Calculated properties

crystal  symmetry  system  theory  remark  result
monoclinic HfO2  P21/c  S on O's site next to interstitial H, on the O site with 3 Hf neighbours at a mean 2.08 Å, net spin 0 μB at charge +1 and 1 μB at charge 0  DD-r²SCAN  one charge is never the lowest (negative U); the host also self-traps holes; such values missed their lab check  vertical PL energy, valence band hole captured by the defect at q = 0 4.81 eV
Si2N2O  Cmc21  O on N's site, net spin 1 μB at charge 0 and 0 μB at charge -1, in a metastable form at charge -1  DFT-HSE06  one charge is never the lowest (negative U); such energies were too low in their lab check  vertical emission energy for radiative electron capture at charge state 0 0.64 eV; E_abs for electron photoemission to the conduction band from q = -1 (vertical) 3.61 eV; vertical PL energy, valence band hole captured by the defect at q = -1 2.99 eV; vertical absorption energy for exciting a valence band electron to the defect at charge 0 5.96 eV
β-silicon nitride  #176  vacancy–H defect pair (Va_N–H_i), N site, CN = 3 (Si), d_avg = 1.74 Å, M = 1 μB (q = -1), 0 μB (q = -2), metastable at q = -2  DD-r²SCAN  one charge is never the lowest (negative U); such values missed their lab check  vertical emission energy for radiative electron capture at charge state -1 1.10 eV; E_abs for electron photoemission to the conduction band from q = -2 (vertical) 3.39 eV; vertical PL energy, valence band hole captured by the defect at q = -2 3.56 eV; vertical absorption energy for exciting a valence band electron to the defect at charge -1 5.85 eV
wurtzite gallium nitride  #186  Cd–Zn defect pair (CdGa–ZnGa), spin-polarized, total moment 2 μB at charge state 0 and 1 μB at charge state -1  HISS  such values missed their lab check  vertical emission energy for radiative electron capture at charge state 0 2.84 eV; E_abs for electron photoemission to the conduction band from q = -1 (vertical) 3.95 eV; vertical PL energy, valence band hole captured by the defect at q = -1 0.11 eV; vertical absorption energy for exciting a valence band electron to the defect at charge 0 1.22 eV